DFT results

tetragonal AlBiSeCl₄ (space group I4̄, #82)
functional: r2SCAN+rVV10
mean electron effective mass: 2.50 electron masses

rhombohedral C₁₅H₂₄Cl₂FeN₂₄O₈ (space group R3, #146)
functional: r2SCAN+rVV10
volume: 9.6 Å³ per atom

tetragonal CeCsF₆ (space group P4₂/m, #84)
functional: r²SCAN
volume: 21.0 Å³ per atom

rhombohedral Ga₂ZnMgSc₄ (space group R3̄m, #166)
functional: r²SCAN
shear modulus: 46.9 GPa
Young's modulus: 117 GPa
Poisson ratio: 0.24
density: 4.40 g/cm³
hydrostatic bulk modulus: 76.2 GPa
universal anisotropy index: 1.9

rhombohedral PdCaBa₃O₆ (space group R3̄c, #167)
functional: r2SCAN+SOC
valence spin splitting: 0.00 meV
valence spin splitting coefficient α: 0.00 eV Å
conduction spin splitting: 0.00 meV
conduction spin splitting coefficient α: 0.00 eV Å

trigonal Al₁₂Cu₇Sr₂ (space group P3̄, #147)
functional: r²SCAN
width of hyperbolic range: 0.00 eV
mean interband ε2 from 800 to 2500 nm: 54

rhombohedral Zn₁₅Ni₂Y₂ (space group R3̄m, #166)
functional: r²SCAN
resistivity times mean free path along worst axis: 20.3 ×10⁻¹⁶ Ω m²

orthorhombic ZnFe (space group Pmma, #51)
functional: r²SCAN
largest spin moment within a sphere: 2.72 μB

monoclinic AlGa₃Zn₂ (space group P2₁/m, #11)
functional: r²SCAN
colour CIELAB (L*): 89
colour CIELAB (a*): 2
colour CIELAB (b*): -2
colour CIELAB (C*): 3

trigonal NbTaSnO₆ (space group P3̄1c, #163)
functional: r²SCAN
electrons per atom (filled shells, Sn 5s): 1.9
band centre from the valence band top (filled shells, Sn 5s): -4.44 eV
electrons per atom (filled shells, Sn 5p): 0.8
band centre from the valence band top (filled shells, Sn 5p): -5.09 eV
electrons per atom (filled shells, Ta 5d): 2.3
band centre from the valence band top (filled shells, Ta 5d): -5.65 eV

CeGdO2Br2 (space group P4mm)
functional: r2SCAN+rVV10
formation energy: -3.21 eV per atom

tetragonal Sn₄Pt₃MnBa₂ (space group P4̄m2, #115)
functional: r²SCAN
site moments (Mn): 4.09 μB

orthorhombic CdCs₂I₃Br (space group Immm, #71)
functional: r2SCAN shifted to the HSE06 gap+SOC
refractive index at long wavelengths: 1.91
electronic permittivity: 3.65
refractive index at 589 nm: 2.00
birefringence at long wavelengths: 0.055
birefringence at 589 nm: 0.083
onset of direct absorption at 1 per μm: 2.72 eV

monoclinic C₁₆H₁₄N₂OS₂ (space group C2, #5)
functional: r2SCAN+rVV10
formation energy: 0.02 eV per atom

Tm2Te4SO14 (space group P-1)
functional: r²SCAN
electron mass (at 15° from [101]): 1.8 m_e
electron mass (at 12° from the normal to the ac plane): 2.3 m_e
electron mass (at 19° from the normal to the bc plane): 6.0 m_e

tetragonal GaMg₃La₄ (space group P4/mmm, #123)
functional: r²SCAN
interband ε2 (3 eV): 11
interband ε2 (5 eV): 4.6

hexagonal CuAgF₃ (space group P6₃/mmc, #194)
functional: r²SCAN
mean electron effective mass: 3.00 electron masses

tetragonal RuVSrAs₂ (space group I4̄m2, #119)
functional: r²SCAN
plasma frequency: 2.21 eV
rms Fermi velocity: 3.39 ×10⁵ m/s
resistivity times mean free path: 36.0 ×10⁻¹⁶ Ω m²
lowest plasma frequency: 1.28 eV
highest plasma frequency: 2.56 eV
resistivity times mean free path along best axis: 27.5 ×10⁻¹⁶ Ω m²

cubic InAgPtRh (space group F4̄3m, #216)
functional: r²SCAN
electrons per atom (filled shells, Rh 4d): 8.6
band centre from the Fermi level (filled shells, Rh 4d): -1.65 eV
electrons per atom (filled shells, Pt 5d): 9.1
band centre from the Fermi level (filled shells, Pt 5d): -2.89 eV
electrons per atom (filled shells, Ag 4d): 9.8
band centre from the Fermi level (filled shells, Ag 4d): -4.49 eV

monoclinic InZnTlSe₃ (space group P2₁/m, #11)
functional: r2SCAN+rVV10
field gradient Vzz (Tl): 4.48 ×10²¹ V/m²
field gradient's asymmetry (Tl): 0.53
field gradient Vzz (Zn): 0.96 ×10²¹ V/m²
field gradient's asymmetry (Zn): 0.95
quadrupole coupling size (Zn): 2.84 MHz
highest NQR line (Zn): 0.756 MHz

orthorhombic ScSbO₄ (space group Cmmm, #65)
functional: r²SCAN
gap slope with pressure: 32.6 meV/GPa
calculated gap slope with log volume: -6.09 eV
calculated least direct gap slope with log volume: -6.09 eV
hydrostatic bulk modulus: 187 GPa

monoclinic Ga₂InCa₂ (space group C2/m, #12)
functional: r²SCAN
electrons per atom (filled shells, Ga 4p): 2.8
band centre from the Fermi level (filled shells, Ga 4p): -2.03 eV

hexagonal Ca₁₁Ba (space group P6/mmm, #191)
functional: r²SCAN
nearest neighbours (Ca–Ca): 3.68 Å
nearest neighbours (Ba–Ba): 3.89 Å

hexagonal Sn₃Sc₁₀Te₃ (space group P6̄2m, #189)
functional: r²SCAN
mean Bader charge (Sc): 1.25 e
mean Bader charge (Sn): -2.29 e
mean Bader charge (Te): -1.86 e

tetragonal In₃Pt₁₂Ti (space group P4/mmm, #123)
functional: r²SCAN
volume: 15.9 Å³ per atom

tetragonal Al₄Cu₃Fe (space group P4/mmm, #123)
functional: r²SCAN
largest spin moment within a sphere: 0.94 μB

Tl3In3SnBr8 (space group R-3m)
functional: r2SCAN+rVV10 shifted to the HSE06 gap
refractive index at long wavelengths: 2.24
electronic permittivity: 5.02
refractive index at 589 nm: 2.44
birefringence at long wavelengths: 0.001
birefringence at 589 nm: 0.004
onset of direct absorption at 1 per μm: 2.40 eV

monoclinic Sn₃ZnSr₃ (space group C2/m, #12), 119Sn Mössbauer spectrum
functional: r²SCAN
mean isomer shift against CaSnO3 or SnO2: 1.96 mm/s

trigonal YGdCBr₂ (space group P3m1, #156)
functional: HSE
calculated band gap: 1.25 eV

orthorhombic Rh₅Ba₂Sb₄ (space group Fmmm, #69)
functional: r²SCAN
colour CIELAB (L*): 74
colour CIELAB (a*): 1
colour CIELAB (b*): 4
colour CIELAB (C*): 4

tetragonal AlLaLi₂O₄ (space group I4̄2m, #121)
functional: r²SCAN
electron mass (in the ab plane): 1.4 m_e
electron mass (along c): 1.1 m_e

tetragonal In₂Te₂Se (space group I4₁md, #109)
functional: r2SCAN+rVV10
hydrostatic bulk modulus: 15.6 GPa